Calculated properties

Calculations on a Ga atom (neighbours O at 1.91, 1.91, 1.99, 2.06 and 2.12 Å; H at 1.88 Å; nearest metal Zn at 2.86 Å; 1.88 Å from the defect) at interstitial H (charge -1; as H on metal; nearest metals In at 1.9 Å, Ga at 1.9 Å, Zn at 2.0 Å, Ga at 3.1 Å and Ga at 3.3 Å) in amorphous oxide with a metal composition of In:Ga:Zn = 1:3:2 with r²SCAN (remark: such values missed their lab check; a learned potential made the glass; usually not the lowest form at this charge; the sign means little, as η is near 1) yield a quadrupole coupling C_Q of ⁷¹Ga of 15.7 MHz and a field-gradient asymmetry η of 0.98.
Calculations on InAs (F-43m) with Hg replacing 1.56% of the In atoms (2.8×10²⁰ cm⁻³) (periodically repeated neutral impurity, at the pure host's r2SCAN+rVV10 lattice constants, SOC not included) with r²SCAN (remark: the same calculation in HSE06 missed its lab check) yield a rise of the absorption edge of 0.196 eV, an optical effective mass of the holes of 0.488 m_e and a unscreened plasma energy of 0.886 eV.
With r2SCAN+rVV10, we obtain for an MFM capacitor at V = 0 (film: Pca21 ZrO₂ (001), both electrodes: Cr (110)) (film thickness 8 cation planes, bcc Cr matched to the film, single-domain model with abrupt interfaces, polarization counted from cubic fluorite, first plane at the interface that P points away from) (remark: not checked against measurements) a mean cation Bader charge in cation plane 7 of 2.67 e and a mean cation Bader charge in cation plane 8 of 2.24 e.
Calculations on oxygen vacancy with incorporated hydrogen near the interface between amorphous HfO₂ and the amorphous Al₂O₃ beneath it (a-Al₂O₃ side of interface 1, d = 5.0 Å) with r²SCAN (remark: one site in one model; the defect moves or rebonds away from this site; an unsure charge correction; a lower structure may be missing; the passivant doesn't stay bonded at the defect; includes a wider rearrangement of the stack; its depth differs with its charge; not checked against measurements) yield a passivation reaction energy (negative if exothermic) exchanging atoms with H2 molecules (Fermi level at mid-gap of amorphous HfO2) of 0.03 eV.
Calculations on SiI₃OCH₃* → SiI₂OCH₃* + I* on Si-terminated HfSi(210) (b < c < a) with harmonic transition-state theory on optB88-vdW//rev-vdW-DF2 (remark: the same calculation in rev-vdW-DF2 missed its lab check on barriers; an adsorbate has partly split; it probably has a faster way to split) yield a log10 of the forward rate constant in s⁻¹ (200 °C) of 11.7, a log10 of the forward rate constant in s⁻¹ (300 °C) of 11.9 and a log10 of the forward rate constant in s⁻¹ (400 °C) of 12.0.
With RPBE//rev-vdW-DF2, we obtain for the splitting of surface-bound Ta(NH₂)I₄ into surface-bound TaI₄ and NH₂ on the nitrogen-terminated (10-11) face of the epsilon phase of TaN (remark: the barrier may be far too high, as the path may not begin at the reactant's lowest pose; only an estimate, as no saddle converged) an activation barrier from the adsorbed reactant of 1.04 eV.
Calculations on a Cl atom (in Cl4Mo; bonded to Mo, and to 2 Ni of the surface; one of 2 alike) of the adsorbed product of the step MoCl5 → MoCl4* + Cl* on bare Ni(111) (coverage 1.20 per nm²) with r2SCAN+rVV10 (remark: the product may have lower forms) yield a bond length Cl-Mo of 2.46 Å, a shortest bond length Cl-Ni (to the surface) of 2.38 Å, a longest bond length Cl-Ni (to the surface) of 2.58 Å and a height above the adsorbate-free surface's top heavy atom of 2.2 Å.
Calculations on aqueous [Ge(C2H2O3)(OH)3]⁻ (trigonal bipyramidal, singlet, ligand bound by 1 alcohol O and 1 carboxyl O; ligand, in any protonation state: glycolate) with B3LYP-D4/C-PCM with 12 explicit outer waters yield a mean bond length from Ge to the ligand's alcohol O of 1.831 Å, a mean bond length from Ge to the ligand's carboxyl O of 2.024 Å, a mean bond length from Ge to hydroxide of 1.814 Å, a number of hydrogen bonds donated to the outer waters of 3 and a number of hydrogen bonds accepted from the outer waters of 9.
With r2SCAN+rVV10 on rescaled PBEsol geometries, we obtain for a kink in the [011]-oriented step on the (100) surface of silver in Fm-3m, no. 225 (derived from the unreconstructed high-index (29 -5 3) face with one kink every 11.5 Å and 10.4 Å wide terraces) (remark: this method missed its lab check; not converged with the slab's thickness or the k-mesh) a mean distance between thermal kinks (estimated at 25 °C for independent kinks) of 9.8 nm.
Calculations on an O atom (bonded to 3 In and 1 Ga; to 2 In and 1 Ga without the defect; 2.42 Å from the defect) at interstitial H (charge -1; as a hydroxyl; nearest metals Ga at 2.3 Å, Ga at 2.5 Å, In at 2.5 Å, Ga at 2.9 Å and In at 3.0 Å) in a-InGaO (In:Ga = 1:2) with HSE06 on r2SCAN geometries (remark: such values missed their lab check; a learned potential made the glass; metals trap two of the electrons, and in HSE06 such forms are almost never as stable as charge +1; includes a lasting rearrangement of the glass) yield a quadrupole coupling C_Q of ¹⁷O of -4.05 MHz.
With optB88-vdW on rev-vdW-DF2 geometries, we obtain for an ordered monolayer of the amine C18H39N (R-NH2 → RNH2*, R = octadecyl) on bare (111)-oriented platinum surface (surface density 5 molecules per nm², 1 in each cell) (remark: this kind of calculation missed its lab check; such changes were mostly too negative; noisy by about 0.05 eV) a change in work function on coating of -3.66 eV.
Calculations on B on Si's site with added H near the interface of pseudomorphic Si0.75Ge0.25 on Si(001) (7.5 angstroms inside the silicon from interface 1) with HISS (remark: one site in one model; the passivant doesn't stay bonded at the defect; not checked against measurements) yield a binding energy (positive if bound) relative to a free H atom (charge -1 before and after) of 0.18 eV.
With TASK, we obtain for substitutional nitrogen (N_O) near the interface in an amorphous SiO₂-on-InGaZnO₄ stack, both layers amorphous (a-InGaZnO₄ side of interface 1, d = 3.0 Å) (remark: one site in one model; a metastable level in HSE06; the glass itself may hold the carrier; includes a wider rearrangement of the stack; an unsure charge correction; its depth differs with its charge; the same calculation in HSE06 missed its lab check) a transition level above valence band of amorphous InGaZnO4 (+7/+6) of 0.59 eV and a transition level above valence band of amorphous InGaZnO4 (+4/+3) of 1.90 eV.
Calculations on an added Zn atom in a-Ni₅₅W₄₅ (geometry-optimized from the largest cavities, site average) with RPBE on r2SCAN geometries (remark: not checked against measurements; a learned potential made the glass; other atoms move most in some hops) yield a solution energy at the easiest hop's saddle (against bulk Zn) of 1.92 eV.
Calculations on the ligand transfer O* + SOF2 → O-SOF* + F*, which hands F to a top Si atom (originally bonded to 4 O) on amorphous SiO₂ with 1.4 free OH per nm² (1.45 nm² surface cell) with HSE06-D3(BJ)//r2SCAN+rVV10 (remark: not checked against measurements; one patch of a glass that a learned potential made; the site is in a strained three-membered ring; the surface is metastable, as it has a lower form) yield an activation barrier (from the adsorbed state) of 1.49 eV, a transition-state energy (relative to the separated reactants) of 1.00 eV, a reverse barrier of 2.95 eV and an overall barrier (largest rise from any state to a later one) of 1.49 eV.
With r²SCAN, we obtain for Ti on Ga's site at the As core of the Lomer edge dislocation in GaAs in F-43m (Burgers vector 1/2⟨110⟩, line along ⟨110⟩, glide plane (001), core structure: 5/7 ring, one defect per 16.0 Å of line) (remark: this method missed its lab check in Si; may be much too strong, as the cell's other dislocations add to the shear; includes the potential of a charged line, which depends on the cell; the crystal between the cell's cores is strongly sheared) a binding energy to the dislocation (positive if they attract, Fermi level 0.24 eV above the valence band) of 0.35 eV and a binding energy to the dislocation (positive if they attract, Fermi level 0.37 eV above the valence band) of 0.61 eV.
With r²SCAN, we obtain for bulk diffusion of Ge in Rh (remark: this method missed its lab check) a migration barrier of the pair of substitutional Ge and a vacancy on Rh sites of 1.48 eV.
Calculations on a Ta–C defect pair (Ta(Hf)–C(O)) in HZO in Pc, no. 7 (polar o-phase, (001) planes stacked Hf/Zr/Hf/Zr, q = -1, O site with 2 × d(Hf–O) of 2.12–2.24 Å and 2 × d(Zr–O) of 2.15–2.26 Å) with r²SCAN (remark: such values missed their lab check, which had only other elements) yield an initial-state Zr 3d binding-energy shift from the perfect crystal (one atom 2.6 Å from the defect's centre) of -0.78 eV and an initial-state Zr 3d binding-energy shift from the perfect crystal (one atom 2.9 Å from the defect's centre) of -0.62 eV.
With r2SCAN+rVV10, we obtain for layered hexagonal AlN alloyed with Zn and Si (16.7% and 16.7% of the cation sublattice, respectively), flat layers imposed (epitaxial constraint: wurtzite-phase (0001), biaxial strain 0%, single quasirandom configuration, Al₃₂Zn₈Si₈N₄₈) (remark: not checked against measurements) an energy relative to the wurtzite film of 509.5 meV per formula unit.
Calculations on the reaction AlMe3 → AlMe2* + Me* (dissociative adsorption) on bare wz-ZnO(10-10) surface (1.34 nm² surface cell) with transition-state theory on HSE06-D3(BJ)//r2SCAN+rVV10 (remark: r2SCAN+rVV10 missed its lab check on barriers) yield a log10 of the rate constant of crossing the barrier in s⁻¹ (from the adsorbed state, 100 °C) of -8.0, a log10 of the rate constant of crossing the barrier in s⁻¹ (from the adsorbed state, 200 °C) of -3.5, a log10 of the rate constant of crossing the barrier in s⁻¹ (from the adsorbed state, 300 °C) of -0.6 and a log10 of the rate constant of crossing the barrier in s⁻¹ (from the adsorbed state, 400 °C) of 1.5.
Calculations on the reaction AsH2* + H* → AsH* + H2(g) (elimination from an adsorbed fragment; the group's H leaves with the other site's H, and its As atom bonds to that site) at two bonded surface atoms (In-AsH2 and As-H) on otherwise clean InAs(110) (1.57 nm² cell) with r2SCAN+rVV10 (remark: the surface rearranged as it relaxed) yield a zero-point correction to the activation barrier of -0.10 eV and a zero-point correction to the reaction energy (to the separated products) of -0.11 eV.
With r2SCAN+rVV10, we obtain for an O dangling bond (backed by one Si) with added H near the interface of amorphous SiO2 on monolayer MoS2 (a-SiO₂ side of interface 2, d = 0.7 Å) (remark: one site in one model; shallow levels aren't counted; a lower structure may be missing) a stable charge across the gap of monolayer MoS2 of 0.00 e.
With r²SCAN, we obtain for zinc sulfide in P6₃mc, no. 186 (WZ, (0001)[1-100] shear loading, other σij = 0) a strain normal to the plane (at 35% shear strain) of -1.3 %.
With r2SCAN+rVV10, we obtain for Pb replacing Bi (Pb(Bi)) in BiSbTe₃ in P2/m, no. 10 (ordered alloy) a Bader charge of the Pb atom (defect charge -1) of 0.68 e.